Computed values

Within a learned potential, on a structure that the potential relaxed and DFT didn't, Cs₂AgCu₂BeF₁₀ (Cm, monoclinic) is found to have a volume by a learned potential, on a structure that it relaxed and DFT didn't of 15.55 Å³ per atom, a formation energy by a learned potential, on a structure that it relaxed and DFT didn't of -2.361 eV per atom and an energy above rivals by a learned potential, on a structure that it relaxed and DFT didn't of 3 meV per atom.